Simulation summary

With PBEsol, we obtain for the (0001) surface of hexagonal La2O3 (P-3m1) (18.1 Å film) an E_vac − E_CBM of 1.61 eV. In the lab, La2O3 (P-3m1) shows an electron affinity of 1.9 eV.
With PBE0, we obtain for the (110) face of Cd2V2O7 (C2/m, no. 12) (11.1-Å-thick slab) an E_vac − E_CBM of 3.75 eV.
With PBEsol, we obtain for the (11-20) face of GaBP2 (P3m1, no. 156) (3.5-Å-thick slab) an E_vac − E_CBM of 4.38 eV.
Calculations on the (010) surface of InScAl2O6 (P21/c) (5.1 Å film) with LDA yield an E_vac − E_CBM of 4.52 eV.
With LDA, we obtain for a 2D form of Mg4I5Br3 (Cm, no. 8) (2 monolayers) an E_vac − E_CBM of 3.06 eV.
With PBE, we obtain for the (11-20) surface of ZnSiP2 (R3m) (3.8 Å film) an E_vac − E_CBM of 4.29 eV.
Calculations on the (11-20) face of O3-type NaCoO2 (8.7-Å-thick slab) with PBE yield an E_vac − E_CBM of 3.11 eV.
With PBE, we obtain for the (10-11) face of t-Te (9.5-Å-thick slab) an E_vac − E_CBM of 4.39 eV. As measured, Te (P3121) has an electron affinity of 4.6 eV.
Calculations on the (10-10) face of wurtzite CdSe (11.4-Å-thick slab) with PBEsol yield an E_vac − E_CBM of 4.65 eV. In the lab, CdSe (wurtzite, P63mc) shows an electron affinity of 4.95 eV (300 K).
With HSE06, we obtain for the (110) surface of stishovite (SiO2) (P42/mnm) (6.0 Å film) an E_vac − E_CBM of 3.64 eV. In experiments on SiO2 (phase not stated), the electron affinity is 0.9 eV.
Calculations on a (010)-oriented film of GaAl2P3 (thickness ≈ 12 Å, indexed as {110} in the underlying cubic cell, N substituted for the outermost P) with HSE06@PBE yield an E_vac − E_CBM of 3.72 eV.
With revPBE+D3(BJ), we obtain for the (010) face of LiSbSe2 (P2_1/m, no. 11) (8.6-Å-thick slab) an E_vac − E_CBM of 4.42 eV.